{"compound": "BaAs3(100)", "space_group": "No. 14", "system": "12.9 Å film", "method": "HSE06", "CBM depth below vacuum [eV]": 2.25}
{"compound": "SnSi3", "space_group": "P-4m2", "system": "neutral Sn-on-Si antisite (site 3 of 5), 24-atom cell, Sn-rich", "method": "HSE06", "remark": "doubtful: it includes the strain energy of another functional's geometry", "E_form [eV]": 0.46}
{"compound": "Na3HCl2", "space_group": "No. 164", "method": "HSEsol", "average volume per atom [Å^3/atom]": 19.4}
{"compound": "NiBi2O6", "space_group": "No. 136", "method": "PBEsol+DMFT", "highest long-lived on-site d-electron moment in the paramagnetic (PM) phase [μ_B]": 1.511, "max. instantaneous d moment [μ_B]": 1.692, "mass enhancement m*/m": 3.170}
{"compound": "MgTiGa2", "space_group": "No. 123", "method": "LDA (VWN)", "DOS near EF (about ±0.4 eV) [states/eV per atom]": 0.440}
{"compound": "Ba2Cu3O5", "space_group": "No. 65", "method": "r2SCAN", "formation energy per atom [eV/atom]": -1.59}
{"compound": "SrPt6Ga4", "space_group": "No. 187", "method": "optPBE-vdW", "DOS near EF (about ±0.4 eV) [states/eV per atom]": 0.364}
{"compound": "Sr3NiAl3Ge2", "space_group": "No. 189", "system": "Sn_Al, 11.1% Sn", "method": "r2SCAN", "length of lattice vector a [Å]": 7.266, "cell parameter along the c axis [Å]": 4.507, "avg. dopant–NN distance (6 neighbors) [Å]": 2.929, "atomic volume change ΔΩ/Ω0 [%]": 1.258}
{"compound": "FeRh2Pt(100)", "space_group": "No. 119", "system": "3.8 Å film", "method": "PBEsol+DMFT", "highest long-lived on-site d-electron moment in the paramagnetic (PM) phase [μ_B]": 2.915, "max. instantaneous d moment [μ_B]": 3.058}
{"compound": "TiTaCu", "space_group": "No. 129", "method": "EAM (force field)", "bulk modulus [GPa]": 106}
{"compound": "Sr2SnS3Se", "space_group": "No. 40", "method": "r2SCAN", "calculated largest spacing between adjacent energy levels near the Fermi level [eV]": 2.646, "calculated electronic gap between occupied and empty levels [eV]": 2.646}
{"compound": "FeCo3", "space_group": "P-3m1", "method": "SevenNet-l3i5 (machine-learned potential)", "lowest zone-centre optic mode frequency (negative when imaginary) [cm⁻¹]": 60.87}
{"compound": "Fe3Co5Pd2", "space_group": "No. 156", "system": "Al_Fe (site 3 of 3), 16.7% Al", "method": "PBEsol+SOC", "DOS near EF (about ±0.4 eV) [states/eV per atom]": 1.190, "net spin magnetization integrated over the cell [μ_B]": 30.33, "maximum local spin moment [μ_B]": 2.714, "largest single-atom μ_orb (magnitude) [μ_B]": 0.100}
{"compound": "HfVBi", "space_group": "No. 139", "method": "r2SCAN", "calculated bandgap energy [eV]": 0.00}
{"compound": "Ru2Ni5Ge2Si2", "space_group": "P3m1", "system": "Mn substituting for Ni (next to 1 Ge, 3 Ni, 6 Ru and 4 Si), 1 in 15", "method": "r2SCAN", "remark": "doubtful", "substitutional energy [eV]": 0.25}
{"compound": "CaB2NbO6", "space_group": "No. 148", "system": "V_B (q = 0), 40-atom cell, from the pure elements", "method": "SevenNet-l3i5 (machine-learned potential)", "E_form [eV]": 0.38}
{"compound": "HfSnS2Te2", "space_group": "No. 156", "system": "V_Te (q = 0) (site 2 of 4), 36-atom cell, from the pure elements", "method": "MACE-MPA-0 (machine-learned potential)", "remark": "doubtful: it includes the strain energy of another functional's geometry", "E_form [eV]": 2.14}
{"compound": "Sr3CaPt2Pd", "space_group": "No. 160", "method": "PET-OMat-S (machine-learned potential)", "average volume per atom [Å^3/atom]": 28.0}
{"compound": "La4LuScO9", "space_group": "No. 8", "system": "F_O (site 7 of 9), 1 in 18", "method": "HSE06", "calculated largest spacing between adjacent energy levels near the Fermi level [eV]": 4.078, "calculated electronic gap between occupied and empty levels [eV]": 0.914, "net spin magnetization integrated over the cell [μ_B]": 1, "maximum local spin moment [μ_B]": 0.234}
{"compound": "Fe5NiB6", "space_group": "No. 38", "system": "V_Fe (q = 0) (site 1 of 3), 36-atom cell", "method": "r2SCAN", "DOS near EF (about ±0.4 eV) [states/eV per atom]": 0.497, "spin polarisation near the Fermi level [%]": -28.10, "net spin magnetization integrated over the cell [μ_B]": 19.5, "maximum local spin moment [μ_B]": 1.853}
{"compound": "Sn2Si5", "space_group": "No. 12", "method": "r²SCAN-L", "hole conductivity effective mass (directional harmonic mean) [m_0]": 0.183}
{"compound": "YAg2Si2", "space_group": "No. 139", "system": "N_i (q = 0), 25-atom cell, from the pure elements", "method": "HSE06", "remark": "doubtful: it includes the strain energy of another functional's geometry", "E_form [eV]": 0.89}
{"compound": "CsRbMgSn", "space_group": "No. 38", "system": "As_Sn (site 1 of 2), 1 in 8", "method": "PBEsol", "remark": "doubtful", "substitutional energy [eV]": -0.65}
{"compound": "TaCoNiSi3(11-20)", "space_group": "No. 160", "system": "7.7 Å film", "method": "r2SCAN", "work function φ [eV]": 4.56}